DFT results

r²SCAN run on BaAl2C2 (space group I4/mcm, no. 140), (001) face (remark: may be polar) finished: surface energy = 0.99 J/m2
r²SCAN run on inverse perovskite lithium barium fluoride, (221) face finished: surface energy = 0.72 J/m2
r²SCAN run on MoZn4In7Sn4P15Cl (space group P1, no. 1), (010) face finished: surface energy = 0.62 J/m2
r²SCAN run on PtIn14Ge6S28 (space group P-1, no. 2), (001) face finished: surface energy = 0.23 J/m2
r2SCAN+rVV10 run on Si2Te2SeS (space group C2, no. 5), (021) face finished: surface energy = 0.60 J/m2
r²SCAN run on tetragonal InTe (space group I4/mcm), (110) surface (remark: may be polar) finished: surface energy = 0.38 J/m2
r²SCAN run on Mg2Zn (space group P6_3/mmc, no. 194), (20-21) face finished: surface energy = 0.64 J/m2
r²SCAN run on LaRu2SnN (space group Cmcm, no. 63), (112) face finished: surface energy = 1.24 J/m2
r²SCAN run on Pr2ScGaO6 (space group P2_1/c, no. 14), (010) face finished: surface energy = 1.35 J/m2
r²SCAN run on BaAs (space group P-62m, no. 189), (10-11) face finished: surface energy = 0.60 J/m2
r²SCAN run on MgCr3N4 (space group P2_1/m, no. 11), (012) face finished: surface energy = 1.32 J/m2
r²SCAN run on ScHf4N5 (space group I4/m, no. 87), (001) face finished: surface energy = 1.67 J/m2
r2SCAN+rVV10 run on B4As3P (space group Pmn21), (120) surface finished: surface energy = 1.62 J/m2
r²SCAN run on TiVMoN3 (space group R3), (01-12) surface finished: surface energy = 3.03 J/m2
GGA-PBEsol run on ordered PtGe0.5Si0.5 (space group P2_1/m, no. 11), (10-1) face finished: surface energy = 1.33 J/m2
r²SCAN run on Sc6InGa (space group P-6m2), (0001) surface finished: surface energy = 1.28 J/m2
r²SCAN run on Cu2BeSiTe3Se (space group P1, no. 1), (101) face finished: surface energy = 0.40 J/m2
r²SCAN run on Fe2VAl (space group Fm-3m, no. 225), (110) face, nonmagnetic calculation finished: surface energy = 3.32 J/m2
r²SCAN run on Ni3Al2Si3 (space group P4/nmm, no. 129), (103) face, nonmagnetic calculation finished: surface energy = 1.64 J/m2
r²SCAN run on Ca3LaFe8As8 (space group P4/mmm, no. 123), (001) face finished: surface energy = 0.61 J/m2
r²SCAN run on Re3BC (space group Cmcm, no. 63), (130) face finished: surface energy = 1.70 J/m2
r2SCAN+rVV10 run on RhCuAl2 (space group Fm-3m, no. 225), (211) face finished: surface energy = 2.02 J/m2
r²SCAN run on FeCoBe2 (space group I4/mmm, no. 139), (105) face finished: surface energy = 2.71 J/m2
r²SCAN run on Tl3VO4 (space group Imm2), (011) surface (remark: perhaps lowered by a distortion) finished: surface energy = 0.35 J/m2